Calculated properties

Q: What does r2SCAN on HSE06 geometries give for a pair made of Sc incorporated on the Al sublattice and S incorporated on the N sublattice in wurtzite AlN (charge 0, spin 1/2, about Cs symmetry, nucleus: S with 3 Al at 2.19 Å and 1 Sc at 2.39 Å, part of the defect, 2.39 Å from the atom with the most spin) (remark: the isotropic part lacks core polarization)?
A: The isotropic ³³S hyperfine constant is -10.9 MHz and the uniaxial hyperfine constant (A∥ − a)/2 of sulfur-33 is -0.54 MHz.

Q: What does hybrid DFT (HSE06) give for S on O's site next to interstitial Cu in alpha-quartz SiO2 (space group P3221) (charge 0, spin 1/2, about C1 symmetry, nucleus: S with 2 Si at 2.04 to 2.42 Å and 1 Cu at 2.22 Å, part of the defect, 2.22 Å from the atom with the most spin) (remark: this charge is never the stable one; the isotropic part lacks core polarization)?
A: The isotropic ³³S hyperfine constant is 77.0 MHz and the uniaxial hyperfine constant (A∥ − a)/2 of sulfur-33 is 23.7 MHz.